Computed values

Q: What does r2SCAN+rVV10 give for P substituting for O (2-fold site) in PbSrNb2O6 [Cmmm] (1 in 18)?
A: The density of states N(E) averaged over approximately E<sub>F</sub> ± 0.4 eV is 0.284 states/eV per atom.

Task: estimate the PBE result for ordered Hf<sub>0.125</sub>Zr<sub>0.875</sub>C [C2/m].
Answer: density of states N(E) averaged over approximately E<sub>F</sub> ± 0.4 eV 0.160 states/eV per atom

Q: What does RPBE give for a Nb atom occupying a Ti lattice site (Nb<sub>Ti</sub>) (next to 6 Al and 8 Ti) in Al<sub>3</sub>MoTi<sub>4</sub> [Cm] (doped with 12.5% niobium, biaxially strained by -3% in the ordered crystal's own (100) plane)?
A: The density of states N(E) averaged over approximately E<sub>F</sub> ± 0.4 eV is 0.887 states/eV per atom.

Task: estimate the PBEsol result for Zn substituting for Cd in CdSnAs2 [R-3m] (1 in 7).
Answer: density of states N(E) averaged over approximately E<sub>F</sub> ± 0.4 eV 0.503 states/eV per atom

Q: What does PBE give for a neutral vacancy on the Al sublattice (V<sub>Al</sub>) (12-fold site) in Al<sub>2</sub>CuIr [Cmme] (32 atoms/cell)?
A: The density of states N(E) averaged over approximately E<sub>F</sub> ± 0.4 eV is 0.219 states/eV per atom.

Task: estimate the PBE result for CuPt-ordered GaAs<sub>0.5</sub>Sb<sub>0.5</sub> [R3m].
Answer: density of states N(E) averaged over approximately E<sub>F</sub> ± 0.4 eV 0.056 states/eV per atom

Q: What does PBE give for an In atom occupying a Si lattice site (In<sub>Si</sub>) (4-fold site) in CuZrSi<sub>2</sub> [P4/nmm] (sublattice concentration 1/16)?
A: The density of states N(E) averaged over approximately E<sub>F</sub> ± 0.4 eV is 0.387 states/eV per atom.

Q: What does GFN1-xTB (tight binding) give for SnGe9 [Cm]?
A: The density of states N(E) averaged over approximately E<sub>F</sub> ± 0.4 eV is 0.077 states/eV per atom.